{"compound": "α-cristobalite SiO₂ (101) with silanol number α_OH = 4.9 nm⁻² (single silanols)", "system": "surface O atom (bonded to Si, and to Zr of the adsorbate; 0.3 Å below the adsorbate-free surface's top heavy atom) beside the adsorbed product of the step O-Zr(C5H5)(NMe2)2* + H → O-Zr(C5H5)(NMe2)* + HNMe2 (earlier: ZrCp(NMe2)3 binds at O-H and loses NMe2 as HNMe2), surface coverage 0.61 nm⁻²", "method": "PBEsol ΔSCF on r²SCAN+rVV10 geometries", "remark": "its lab check passed, but had no case like this; the product may have lower forms", "O 1s BE (vs. E_vac of the adsorbate-free surface, one-point calibration to experiment) [eV]": 536.34, "binding energy offset of the oxygen 1s photoemission peak from the substrate's own peak [eV]": -1.60}